{"formula": "amorphous form of InGaZnO4", "case": "O atom (bonded to 1 In, 1 Ga and 1 Zn; 3.85 Å from the defect) at an O vacancy holding two H (charge +2; as one H on metal and a hydroxyl; the missing O was bonded to 3 In and 1 Zn; nearest metals Zn at 1.7 Å, In at 2.2 Å, In at 2.3 Å, In at 2.5 Å and Zn at 3.0 Å)", "xc": "HSE06 on r2SCAN geometries", "remark": "such values missed their lab check; a learned potential made the glass", "quadrupole coupling C_Q of ¹⁷O [MHz]": 4.43}
{"formula": "amorphous InGaZnO_x (In/Ga/Zn molar ratio 3/1/1)", "case": "O atom (bonded to 4 In; 3.50 Å from the defect) at interstitial H (charge +1; as a hydroxyl; nearest metals In at 2.5 Å, Ga at 2.6 Å, In at 2.7 Å, In at 2.7 Å and In at 2.8 Å)", "xc": "HSE06 on r2SCAN geometries", "remark": "such values missed their lab check; a learned potential made the glass", "quadrupole coupling C_Q of ¹⁷O [MHz]": 2.43}
{"formula": "amorphous form of Ga2O3", "case": "O atom (bonded to 3 Ga; 3.26 Å from the defect) at an O vacancy (charge +2; the missing O was bonded to 3 Ga; nearest metals Ga at 2.4 Å, Ga at 2.4 Å, Ga at 3.0 Å, Ga at 3.2 Å and Ga at 3.5 Å)", "xc": "HSE06 on r2SCAN geometries", "remark": "such values missed their lab check; a learned potential made the glass; includes a lasting rearrangement of the glass", "quadrupole coupling C_Q of ¹⁷O [MHz]": 4.50}
{"formula": "amorphous InGaZnO_x (In/Ga/Zn molar ratio 2/1/2)", "case": "O atom (bonded to 2 In, 1 Ga and 1 Zn at 1.85 to 2.31 Å), quenched structure 2, no defects", "xc": "LAK on r2SCAN geometries", "remark": "such values missed their lab check; a learned potential made the glass", "quadrupole coupling C_Q of ¹⁷O [MHz]": 2.68}